First-principles data

Formula & System & Functional & Remark & Result \\
\hline
SiO2 (amorphous) & one CO molecule, most stable site in a single supercell, center 3.07 Å from the nearest unperturbed host atom, shortest guest–host distance d(C–O) = 3.04 Å & r2SCAN+rVV10 & not checked against measurements; a learned potential made the glass & solution energy (from the free gas, negative if bound) -0.30 eV; zero-point correction to the solution energy 0.02 eV \\
the reaction IrCp(CO)2* → Ir(cyclo[CCHCHCHCH])(CO)2* + H* on Al/Ir-terminated IrAl(110) & - & harmonic transition-state theory on RPBE//rev-vdW-DF2 & - & log10 of the forward rate constant in s⁻¹ (200 °C) 4.3; log10 of the forward rate constant in s⁻¹ (300 °C) 5.7; log10 of the forward rate constant in s⁻¹ (400 °C) 6.8; log10 of the backward rate constant in s⁻¹ (300 °C, per site at unit coverages) 3.3; log10 of the reaction probability per collision from the gas (300 °C) -2.6 \\